## bare W(110) versus amorphous SiO2 with 4.1 OH per nm², initial uptake of HfCl4 after the inhibitor trichloro(propyl)silane (100 Pa; a layer with a one-molecule gap in each cell wherever it stays), precursor at 10 Pa
transition-state theory on r2SCAN+rVV10 (no better than guessing on published processes) results
remark: this method missed its lab check on sticking probabilities; first steps on ideal surfaces, not a film's selectivity; one patch of a glass that a learned potential made; the slab has a lower form; this approach missed its lab check on selectivity; uptake on W(110) is rough
log10(R_W(110)/R_SiO2) for uptake at 150 °C: 0.0
log10(R_W(110)/R_SiO2) for uptake at 250 °C: 0.0

## monoclinic (P21/c) ZrO2 with Ti on 9.38% of the cation sites, stress-free, one quasi-random Zr29Ti3O64 cell
r2SCAN+rVV10 results
remark: not checked against measurements
average high-frequency dielectric constant ε∞: 5.05

## gas-phase reaction Sn(NEtMe)4 + H2O → Sn(NEtMe)3(OH) + HNEtMe
ωB97M(2)//PBE0-D3(BJ) results
remark: not checked against measurements; the reactants first form a complex; the barrier from the reactants' complex may be much higher
one-step activation enthalpy at 298 K relative to the separated reactants: -0.8 kJ mol⁻¹

## additional sodium atom in the amorphous Zn2SiO4 matrix, charge state q = +1, electron chemical potential at midgap, average over the cells' most stable sites
HSE06 on r2SCAN geometries results
remark: not checked against measurements; a learned potential made the glass; the glass settled further in some cells
solution energy relative to a free Na atom: -4.05 eV